compound, space group, case, theory, calculated band gap [eV]
TlCd, #51, at the lattice parameters of MgCd, WC, 0.0
Ga₅Al₃N₈, #8, +1.2% equibiaxial strain in (001), HSE06@PBE, 3.6
AlNbO₄ (aluminium niobate), #115, -, GW (G0W0@PBE), 3.5
ZnHg₅S₆, #6, at the lattice parameters of CdHg₅S₆, HSE03, 0.4